Simulation summary

## CCHN adsorbed on Al/Ni-terminated NiAl(110)
rev-vdW-DF2 results
shortest interfacial C–Ni bond, adsorbate C to surface Ni: 1.91 angstrom
shortest interfacial C–Al bond, adsorbate C to surface Al: 1.97 angstrom
shortest interfacial N–Al bond, adsorbate N to surface Al: 1.93 angstrom
shortest interfacial N–Ni bond, adsorbate N to surface Ni: 2.03 angstrom
length of the C–C bond in the adsorbed state: 1.42 angstrom
d_C–H of the adsorbed species: 1.10 angstrom

## CHNH/Ni(111)
rev-vdW-DF2 results
shortest interfacial C–Ni bond, adsorbate C to surface Ni: 1.86 angstrom
shortest interfacial N–Ni bond, adsorbate N to surface Ni: 1.91 angstrom
d_C–H of the adsorbed species: 1.10 angstrom
d_C–N of the adsorbed species: 1.35 angstrom
d_N–H of the adsorbed species: 1.03 angstrom